Formula & Symmetry & Case & Theory & Remark & Result \\
\hline
uncovered (110) face of molybdenum & - & surface Mo atom (bonded to 10 Mo, and to 2 C of the adsorbate; 0.1 Å above the adsorbate-free surface's top heavy atom; one of 3 alike) beside intact adsorbed NiCp2, surface coverage 0.89 nm⁻² & r2SCAN on r2SCAN+rVV10 geometries & partly dissociated, with a bond stretched by over 18%; at best metastable, as a reacted form is lower & Bader charge on Mo in the ground state 0.30 e; Bader charge of Mo with the core hole (hole charge included) -0.17 e; spread of the Mo 3d5/2 initial-state shifts across like atoms (highest minus lowest) 0.08 eV \\
a free-standing (0001) film of 6 cation layers cut from wurtzite (P63mc) GaN & - & 2×2 cell, with 3 × (OH⁻ added on the positive face and H⁺ added on the negative face) per 35 Å² cell & one-shot HSE06 on r2SCAN+rVV10 orbitals and geometries & this method missed its lab check; sensitive to the arrangement of H; the k-mesh can miss a band edge & ionisation energy from the bulk band edge (polarisation's positive face) 5.68 eV \\
Ru & #194 & decohesion at a (0001) layer of tellurium atoms substituting for ruthenium, 1 Te per 4 primitive in-plane unit cells (planar density 3.95 × 10¹⁴ cm⁻²), electrically neutral cell, fracture plane between layers initially 2.13 Å apart & r2SCAN & - & rigid decohesion energy at an opening of 0.25 Å 0.375 J m-2; rigid decohesion energy at an opening of 0.45 Å 0.932 J m-2; rigid decohesion energy at an opening of 0.5 Å 1.079 J m-2; rigid decohesion energy at an opening of 0.65 Å 1.517 J m-2; rigid decohesion energy at an opening of 0.9 Å 2.185 J m-2; rigid decohesion energy at an opening of 1.4 Å 3.169 J m-2 \\
In at the P site near the interface of pseudomorphic In0.5Ga0.5As on an InP(001) substrate & - & 5.2 Å into the InP from interface 1, site bonded to 4 In & r2SCAN & one site in one model; one charge is only metastable; not converged with the cell's size; the same calculation in HSE06 missed its lab check & Fermi level position above the In0.5Ga0.5As VBM where the stable charge state changes between +2 and +1 -0.31 eV \\
Al2Pt & #225 & Re diffusion via vacancies, occupying the Al lattice site, associated with a missing Al atom & optB86b-vdW on r2SCAN geometries & a structure wasn't relaxed in its final electronic state & μ(Re) at the transition state 0 μ_B \\
oxidation of the Si–Ge bond in the SiGe cluster model SiH2(GeH3)-GeH3 by H2O2 in aqueous solution & - & 6 additional explicit water molecules, 1 M etchant, single-step oxidation, alternative to the lowest pathway found & ωB97M-V/C-PCM//B3LYP-D4 & this method missed its lab check; a structure keeps a stray imaginary mode; ωB97M-V's barriers for Ge and SiGe are far above those from measured etch rates & Δ‡G at 25 °C (greatest increase from the reactants or any preceding local minimum) 137.5 kJ/mol \\
Re & #194 & free-standing (10-10) slab, 1.19 nm thick,, conduction along [1-210] at 300 K, 10 layers of atoms, each face ending in Re and cut 0.80 Å above the layer beneath & RPBE on rescaled r2SCAN geometries & not checked against measurements & Sharvin conductance per unit width with E_F shifted by -0.2 eV 18.7 G₀/nm; Sharvin conductance per unit width with E_F shifted by -0.1 eV 18.7 G₀/nm; Sharvin conductance per unit width with E_F shifted by +0.1 eV 16.5 G₀/nm; Sharvin conductance per unit width with E_F shifted by +0.2 eV 16.8 G₀/nm \\
hydroxyl-covered hexagonal La2O3(0001) bearing 10.0 OH groups per square nanometer & - & C atom (in C9H24HfN3; bonded to 2 H, N and C; one of 3 alike) of the adsorbed product of the step O-H* + Hf(NEtMe)4 → O-Hf(NEtMe)3* + HNEtMe, surface coverage 0.83 nm⁻² & r2SCAN on r2SCAN+rVV10 geometries & one of several forms of this termination; the surface is metastable, as it has a lower form; the product may have lower forms & Bader charge on C in the ground state 0.43 e; spread of the C 1s initial-state shifts across like atoms (highest minus lowest) 0.41 eV \\
Hf0.5Zr0.5O2:Ba (Pca2₁, 3.12% cation-site substitution, 1.56% of O sites vacant for charge balance) & - & (001) film with ε_xx = ε_yy = +2% in the film plane, one Zr16Hf15BaO63 SQS supercell, homogeneous reversal, former spacer layers carrying the polarization afterwards and former polar layers acting as spacers & r2SCAN+rVV10 & not checked against measurements & energy difference between the reversed and initial states at fixed dopant positions 17.5 meV per formula unit; P_sp (half the switching charge along c) 41.5 μC/cm2 \\
c-Si & - & Se–B defect pair (SeSi–BSi), spin-polarized, total moment 0 μB at charge state +1 and 1 μB at charge state 0 & HSE06 & such barriers missed their lab check, and real ones can be far lower & Marcus electron-capture barrier, q = +1 0.47 eV \\
TiSi2 & Cmcm & Hf migration by the vacancy mechanism, on Ti's site, paired with a vacancy of Ti, axes a < c < b & optB86b-vdW on r2SCAN geometries & not checked against measurements & solute–vacancy binding enthalpy at 0 K (positive when the pair is bound) 0.05 eV \\
interstitial O near the interface of orthorhombic Hf0.5Zr0.5O2(100) on amorphous Al2O3 & - & 0.6 Å into the orthorhombic Hf0.5Zr0.5O2 from interface 1, bonded to 1 Al + 1 Hf + 1 O + 1 Zr at charge +2, bonded to 1 Al + 1 Hf + 1 Zr at charge -2 & HSE06 & one site in one model; the defect moves or rebonds away from this site; this method missed its lab check & Hubbard U of the defect level, U_eff, with q = +1 as the middle charge state -0.63 eV; Hubbard U of the defect level, U_eff, with q = 0 as the middle charge state 1.91 eV; Hubbard U of the defect level, U_eff, with q = -1 as the middle charge state -0.76 eV \\
oxygen interstitial near the heterointerface of an amorphous HfO2 film on amorphous SiO2 & - & 3.4 Å from interface 2 in a-HfO2, bonded to 2 O for q = +2 and to 4 Hf for q = -2 & HSE06 & one site in one model; the glass itself may hold the carrier; not converged with the cell's size; its depth differs with its charge; this method missed its lab check; includes rebonding & ΔQ between the relaxed geometries of charge states +2 and 0 23.1 amu^½ Å \\
wurtzite ZnO & - & Mo substituting for Zn (MoZn), spin-polarized, total moment 0 μB at charge state +4 and 1 μB at charge state +3 & HISS & an unsure charge correction; this method missed its lab check & transition level (+4/+3) above E_v 0.61 eV; transition level (+4/+3) below E_c 2.85 eV \\
one additional Ar atom incorporated in an amorphous Ti37Al27C36 matrix & - & in one cell, at the highest saddle of the easiest endless path, with nearby atoms Ti 2.30, C 2.48, Al 2.56, Ti 2.63 Å away, without zero-point energy & PBEsol on rescaled r2SCAN geometries & not checked against measurements; a site's energy may be too low, if the glass itself settled; a saddle's energy may be too low, if the glass itself settled; a most stable site has a host atom moved to another place, and a lower one may have been missed; an unconverged hop may be higher; for H in metallic glasses such barriers are mostly above the measured ones; a learned potential made the glass & diffusivity activation energy (E_a) 3.11 eV \\
hydroxylated α-Al2O3(0001), with 15.3 bridging OH per nm² & - & band of the antisymmetric Si-C stretch of CH3 bonded to Si (mixed with the Al-O stretch of OH bonded to two Al; rock of CH3 bonded to Si; 2 modes per cell) at the reacting site before the step O-SiMe3* + TiCl4 → O-TiCl3* + SiMe3Cl (earlier: SiMe3(NMe2) binds at O-H and loses NMe2 as HNMe2), 1.4 nm² cell & PBEsol & not checked against measurements; rough, from few k-points & infrared band strength per cell, summed over the two in-plane axes 75 km/mol \\
gaseous WF5(NiPr2) & - & name: (diisopropylamido)pentafluorotungsten & G0W0@ωB97X-D3(BJ)//ωB97X-D3(BJ) & not checked against measurements & ionisation energy of occupied level 7, counted from the highest, degenerate levels grouped 13.8 eV; ionisation energy of occupied level 8, counted from the highest, degenerate levels grouped 13.8 eV; ionisation energy of occupied level 9, counted from the highest, degenerate levels grouped 14.1 eV; ionisation energy of occupied level 10, counted from the highest, degenerate levels grouped 14.2 eV; ionisation energy of occupied level 11, counted from the highest, degenerate levels grouped 14.2 eV; ionisation energy of occupied level 12, counted from the highest, degenerate levels grouped 14.8 eV \\
Ga-Zn-O in the amorphous phase (Ga:Zn at. ratio 2:1) & - & Ga atom (bonded to 4 O; 3.69 Å from the defect) at interstitial H (charge -1; as H on metal; nearest metals Ga at 1.6 Å, Zn at 1.8 Å, Ga at 2.9 Å, Ga at 3.2 Å and Zn at 3.2 Å) & r2SCAN & such values missed their lab check; a learned potential made the glass; usually not the lowest form at this charge & ⁷¹Ga quadrupolar coupling constant C_Q 15.3 MHz; asymmetry η_Q of the quadrupole coupling tensor 0.21 \\
one additional Cl atom incorporated in an amorphous Ta75Si25 matrix & - & in one cell, at the most stable site, with nearby atoms Ta 2.41, Ta 2.42, Ta 2.45, Ta 2.54, Ta 2.57, Si 2.74, Si 2.75 Å away, without zero-point energy & RPBE on rescaled r2SCAN geometries & not checked against measurements; a most stable site has a host atom moved to another place, and a lower one may have been missed; a learned potential made the glass & solution energy E_sol at the lowest-energy site (per atom, referenced to Cl2 gas) 1.01 eV \\
Si0.75Ge0.25 (001) 2x1, clean, fully strained to Si, in-plane strain −1.0% & - & reaction Pb (adatom) + Si (top layer) → Pb (top layer) + Si (adatom) (an adatom's exchange into the top layer), 2.36 nm² surface cell & rev-vdW-DF2//r2SCAN+rVV10 & not checked against measurements; one random arrangement of the alloy & net energy change on reaction, ΔE 0.36 eV \\
baddeleyite-type HfO2 & - & La–F defect pair (LaHf–FO), charge +1, spin 1/2, on the O site with 3 Hf at a mean 2.08 Å, about C1 symmetry, nucleus: Hf with 7 O at 2.01 to 2.32 Å, 2.11 Å from the atom with the most spin & r2SCAN on HSE06 geometries & - & site spin magnetisation (Voronoi-cell integration) -0.012 electrons \\
In-Ga-O in the amorphous phase (In:Ga at. ratio 1:1) & - & O atom (bonded to 2 In and 1 Ga; 2.47 Å from the defect) at an O vacancy (charge 0; the missing O was bonded to 3 Ga; nearest metals Ga at 1.5 Å, Ga at 1.6 Å, Ga at 2.4 Å, In at 3.4 Å and Ga at 3.4 Å) & r2SCAN & not checked against measurements; a learned potential made the glass; with the core hole its sign may differ & initial-state contribution to the O 1s binding energy shift from the average over O atoms in the defect-free film -0.14 eV; defect-induced initial-state shift in the O 1s binding energy of the same atom 0.22 eV \\
interstitial oxygen at the (11-21) twin boundary in TaN (WC structure type) & - & 1 solute atom per 0.66 nm² & RPBE & not checked against measurements & Rice-Wang embrittlement energy per solute atom, signed negative for embrittlers and positive for cohesion enhancers, solute not redistributed after cleavage -3.35 eV \\
AlN(0001), with OH on three in four of the top Al atoms and H2O on the rest, after adsorbing 2.0 HF per nm² & - & 1.00 nm² cell & r2SCAN+rVV10 & a rebuilt layer, which a real surface needn't reach; the polar slab has an unscreened field; the starting surface has a lower form & initial-state mean Bader charge of the surface nitrogen atoms that go on to bond 1 added H -2.49 e; average Bader charge on surface N atoms with 1 added H, after surface modification -2.00 e; initial mean bond distance to back-bonded Al neighbours, intact bonds, for surface N that takes up 1 added H 1.889 Å; mean bond distance from surface N carrying 1 added H to its back-bonded Al neighbors, intact bonds, after modification 1.900 Å \\
Ir atom dissolved interstitially in amorphous MgSiO3 & - & q = +1, midgap Fermi level, mean over the most stable site in each supercell & HSE06 on r2SCAN geometries & not checked against measurements; a learned potential made the glass; the glass settled further in some cells & solution energy relative to a free Ir atom -2.65 eV \\
bare Ge(100) p(2×2) surface with tilted dimers & - & surface Ge atom (bonded to 3 Ge, and to Ti of the adsorbate; 0.3 Å below the adsorbate-free surface's top heavy atom) beside intact adsorbed Ti(NMe2)4, surface coverage 0.78 nm⁻² & r2SCAN+rVV10 & - & smallest bond length d(Ge–Ge) 2.44 Å; longest Ge–Ge bond length 2.49 Å; germanium–titanium bond distance to the adsorbate 2.82 Å \\
In-Zn-O in the amorphous phase (In:Zn at. ratio 1:5) & - & O atom (bonded to 4 Zn; 2.84 Å from the defect) at an O vacancy (charge +2; the missing O was bonded to 1 In and 3 Zn; nearest metals Zn at 2.4 Å, Zn at 2.5 Å, Zn at 2.7 Å, Zn at 3.1 Å and In at 3.1 Å) & r2SCAN & such values missed their lab check; a learned potential made the glass; includes a lasting rearrangement of the glass & ¹⁷O QCC (C_Q) -2.66 MHz; asymmetry η_Q of the quadrupole coupling tensor 0.43 \\
elementary step AlH(CH3)2* → Al(CH3)2* + H* on the Al termination of Al3Ta(110) at 17.9 nm⁻² Ta precoverage & - & surface cell area 1.4 nm² & harmonic transition-state theory on r2SCAN+rVV10//rev-vdW-DF2 & the same calculation in rev-vdW-DF2 missed its lab check on clean surfaces' barriers & log10 of the reverse rate constant in s⁻¹ at 300 °C, per site at unit coverages 5.1; log10 of the reactive sticking probability at 300 °C 0.0 \\
amorphous InGaZnO_x (In/Ga/Zn molar ratio 3/1/1) & - & O atom (bonded to 2 In, 1 Ga and 1 Zn; 3.48 Å from the defect) at an O vacancy (charge 0; the missing O was bonded to 1 In and 2 Ga; nearest metals In at 1.4 Å, Ga at 1.8 Å, Ga at 2.3 Å, In at 3.5 Å and In at 3.5 Å) & LAK on r2SCAN geometries & such values missed their lab check; a learned potential made the glass; it may ionize in a larger cell & ¹⁷O QCC (C_Q) 2.99 MHz \\
Al3Cu2 & #164 & free-standing (0001) slab, 2 nm thick,, 20 atomic layers thick, terminated on each side by Al 0.95 Å above the next Cu plane before relaxation, current in the [11-20] direction at 300 K & r2SCAN & not checked against measurements; magnetic here, unlike the bulk, perhaps spuriously; another spin state competes & Sharvin conductance per unit width with E_F shifted by -0.2 eV 15.7 G₀/nm; Sharvin conductance per unit width with E_F shifted by -0.1 eV 15.6 G₀/nm; Sharvin conductance per unit width with E_F shifted by +0.1 eV 14.7 G₀/nm; Sharvin conductance per unit width with E_F shifted by +0.2 eV 14.4 G₀/nm \\
amorphous In-Zn oxide (In:Zn = 1:3) & - & O atom (bonded to 3 Zn; to 4 Zn without the defect; 1.66 Å from the defect) at interstitial H (charge +1; as a hydroxyl; nearest metals Zn at 2.3 Å, Zn at 2.5 Å, In at 2.6 Å, In at 2.9 Å and Zn at 2.9 Å) & HSE06 on r2SCAN geometries & such values missed their lab check; a learned potential made the glass; includes a lasting rearrangement of the glass & ¹⁷O QCC (C_Q) 3.88 MHz \\
CHCC(ads) on (Al,Co)-terminated CoAl(110) with O preadsorbed at 6.6 nm⁻² & - & surface cell area 0.91 nm² & optB88-vdW//rev-vdW-DF2 & the same calculation in rev-vdW-DF2 missed its lab check on clean surfaces & energy of formation from CH4(g) and H2(g) 4.24 eV; coverage-induced change in adsorption energy from the clean surface (positive if weaker) -0.19 eV \\